{"formula": "trigonal BaPtTeO6(11-22) slab", "sg": "P312", "case": "terminated by O over 2 O", "xc": "DFT (r2SCAN)", "surface energy per unit area [J m⁻²]": 1.11}
{"formula": "orthorhombic Ba5P4(100) slab", "sg": "Pnma", "case": "terminated by 2 Ba over 2 Ba and P", "xc": "r²SCAN+rVV10", "surface energy per unit area [J m⁻²]": 0.66}
{"formula": "monoclinic KSm(SO4)2·H2O(110) slab", "sg": "P2_1/c", "case": "terminated by O over KO and KH", "xc": "DFT (r2SCAN)", "surface energy per unit area [J m⁻²]": 0.41}
{"formula": "orthorhombic Mg(OH)F(100) slab", "sg": "Pnma", "case": "terminated by O over H", "xc": "DFT (r2SCAN)", "surface energy per unit area [J m⁻²]": 0.77}
{"formula": "Mn2Nb2O7", "sg": "C2/m", "case": "(021) surface, ending in O over O", "xc": "r²SCAN+U", "surface energy per unit area [J m⁻²]": 0.69}
{"formula": "SrCl2·2H2O", "sg": "C2/c", "case": "(001) surface, ending in H over O and H", "xc": "r²SCAN+rVV10", "surface energy per unit area [J m⁻²]": 0.41}
{"formula": "alumotantite (AlTaO4)", "case": "(010) face, terminated by 2 O over Al", "xc": "DFT (r2SCAN)", "surface energy per unit area [J m⁻²]": 1.43}
{"formula": "tetragonal GdNiSb2(100) slab", "sg": "P4/nmm", "case": "terminated by GdNiSb2 over GdNiSb2", "xc": "DFT (r2SCAN)", "surface energy per unit area [J m⁻²]": 0.92}
{"formula": "monoclinic Y4Ni6Al23(010) slab", "sg": "C2/m", "case": "terminated by Y4Ni6Al23 over Y4Ni6Al23", "xc": "DFT (r2SCAN)", "surface energy per unit area [J m⁻²]": 1.51}
{"formula": "orthorhombic Sr2IrSi3(111) slab", "sg": "Fmmm", "case": "terminated by 2 Si over 2 Sr", "xc": "DFT (r2SCAN)", "surface energy per unit area [J m⁻²]": 0.78}
{"formula": "orthorhombic LaYO3(111) slab", "sg": "Ibca", "case": "terminated by 2 O over O", "xc": "DFT (r2SCAN)", "surface energy per unit area [J m⁻²]": 0.84}
{"formula": "orthorhombic BaPd(110) slab", "sg": "Cmcm", "case": "terminated by Ba over Pd", "xc": "DFT (r2SCAN)", "surface energy per unit area [J m⁻²]": 0.70}
{"formula": "Ga2Ti7O6", "sg": "C2/m", "case": "(100) surface, ending in O over Ti", "xc": "DFT (r2SCAN)", "surface energy per unit area [J m⁻²]": 1.78}
{"formula": "monoclinic SrFe3(P2O7)2(010) slab", "sg": "P2_1/c", "case": "terminated by O (out of FeO2) over O, P, O, FeO (out of FeO2) and O", "xc": "r²SCAN+U", "surface energy per unit area [J m⁻²]": 0.77}
{"formula": "LuNi2O4", "sg": "Fd-3m", "case": "(100) surface, ending in half a plane of Lu over 2 O", "xc": "DFT (r2SCAN)", "surface energy per unit area [J m⁻²]": 1.15}
{"formula": "NiSb2O6", "sg": "P42/mnm", "case": "(110) surface, ending in 3 O over Ni2Sb4O6", "xc": "r²SCAN+U", "surface energy per unit area [J m⁻²]": 1.42}
{"formula": "Cd2Sn2SbP3", "sg": "C2", "case": "(100) surface, ending in half a plane of P over Cd", "xc": "r²SCAN+rVV10", "surface energy per unit area [J m⁻²]": 0.80}
{"formula": "triclinic C9H9ClCuN5(011) slab", "sg": "P-1", "case": "terminated by H over half a plane of H and C", "xc": "r²SCAN+rVV10", "surface energy per unit area [J m⁻²]": 0.13}
{"formula": "tetragonal CuGa3P2Se2(001) slab", "sg": "P-4m2", "case": "terminated by half a plane of Cu over Se", "xc": "DFT (r2SCAN)", "surface energy per unit area [J m⁻²]": 0.37}
{"formula": "GaAl3O6", "sg": "P-1", "case": "(001) surface, ending in Al2O4 over GaAl", "xc": "DFT (r2SCAN)", "surface energy per unit area [J m⁻²]": 0.83}
{"formula": "Ba(BF4)2", "sg": "C2/m", "case": "(001) surface, ending in 2 F over B", "xc": "DFT (r2SCAN)", "surface energy per unit area [J m⁻²]": 0.27}
{"formula": "tetragonal Pt3Al(001) slab", "sg": "I4/mcm", "case": "terminated by half a plane of Pt over PtAl", "xc": "DFT (r2SCAN)", "surface energy per unit area [J m⁻²]": 2.27}
{"formula": "monoclinic Cu2MgV2O8(001) slab", "sg": "P2_1/c", "case": "terminated by O over Mg", "xc": "DFT (r2SCAN)", "surface energy per unit area [J m⁻²]": 0.53}
{"formula": "rhombohedral Ti3Ni4Zn(0001) slab", "sg": "R-3m", "case": "terminated by half a plane of Zn over Ni", "xc": "DFT (r2SCAN)", "surface energy per unit area [J m⁻²]": 1.83}